DFT results

Compound & Symmetry & System & Method & Remark & Energy of substitution [eV] \\
\hline
D019 WIr3 & P63/mmc & Re substituting for W, 1 in 6 & SevenNet-0 (machine-learned potential) & - & 0.80 \\
GeSi3 & P-4m2 & substitutional As on the Si site (As_Si) (next to 2 Ge and 2 Si), 1 in every 24 substituted & GGA-PBE & doubtful: it includes the strain energy of another functional's geometry & 0.50 \\
BrCl4Na5 & C2/m & substitutional K on the Na site (K_Na) (site 3 of 3), 1 in every 15 substituted & LDA & doubtful: it includes the strain energy of another functional's geometry & -0.10 \\
La2O3 & P6/mmm & substitutional N on the O site (N_O), +2% biaxial strain in the (0001) plane, 1/18 doping & PBE+D3 & doubtful: it includes the strain energy of another functional's geometry & 4.95 \\
Hf4SSe6Te & Pm & P substituting for Se (site 4 of 6), 1 in 12 & SevenNet-0+D3(BJ) (machine-learned potential) & - & 1.38 \\
CN2Nb2W & P3m1 & substitutional P on the C site (P_C), 1 in every 4 substituted & GGA-PBEsol & doubtful: it includes the strain energy of another functional's geometry & 0.95 \\
HfO4Ti & Pmc2_1 & substitutional Nb on the Ti site (Nb_Ti), 1 in every 4 substituted & GGA-PBEsol & - & 1.61 \\
Ga3InSe4 & P3m1 & substitutional Sn on the In site (Sn_In), 1 in every 4 substituted & PBE+D3(BJ) & - & 1.11 \\
rock-salt PbTe & Fm-3m & Se substituting for Te, 1 in 16 & GGA-PBEsol & - & -0.20 \\
AsGa7Sb6 & Cm & substitutional Sn on the Sb site (Sn_Sb) (site 3 of 6), 1 in every 18 substituted & r²SCAN & - & 0.86 \\
rock salt MgO & - & substitutional Li on the Mg site (Li_Mg), 1 in every 16 substituted & GGA-PBEsol & - & 3.46 \\
Ge3Si2Sn & I-4m2 & substitutional In on the Sn site (In_Sn), 1 in every 5 substituted & LDA & - & 0.54 \\
GaIn5P6 & Pm & substitutional Cd on the In site (Cd_In) (site 1 of 5), 1 in every 10 substituted & PET-OMat-S (machine-learned potential) & - & 0.80 \\
ZnCdIn4O8 & I-4m2 & Sn substituting for In, 1 in 8 & GGA-PBEsol & doubtful & 0.13 \\
CdPbSTe & R3m & Al substituting for Pb, 1 in 7 & WC & doubtful: it includes the strain energy of another functional's geometry & -0.20 \\
BiSb3Se2Te4 & - & substitutional Sn on the Sb site (Sn_Sb) (site 1 of 3) in a sheet, 1 in every 6 substituted & PET-OMat-S (machine-learned potential) & - & -0.19 \\
delta′-NbN & P63/mmc & C substituting for N, 1 in 18 & LDA & doubtful: it includes the strain energy of another functional's geometry & 2.15 \\
Hf3ZrSe8 & P2/m & S substituting for Se (site 2 of 4), 1 in 16 & rev-vdW-DF2 & - & -0.56 \\
F6KNaV & F-43m & substitutional Fe on the vanadium site (Fe_V), 1 in every 4 substituted & GGA-PBEsol & doubtful & 3.92 \\
beta-NaS & P6_3/mmc & substitutional P on the S site (P_S), +1% biaxial strain in the (0001) plane, 1/16 doping & SevenNet-l3i5 (machine-learned potential) & - & 1.18 \\
Al5BN4P2 & P3m1 & substitutional As on the P site (As_P) (3-fold site), 1 in every 8 substituted & LDA & - & 0.75 \\
CsH4Rb3 & Pm-3m & substitutional Ba on the Cs site (Ba_Cs), 1 in every 4 substituted & PET-OMat-S+D3(BJ) (machine-learned potential) & - & -0.39 \\
S2Ta & R-3m & substitutional Cl on the S site (Cl_S) (site 2 of 2), 1 in every 16 substituted & PBE+D3(BJ) & - & 0.02 \\
GeSi7 & R3 & As substituting for Ge, 1 in 4 & SevenNet-l3i5 (machine-learned potential) & - & -0.07 \\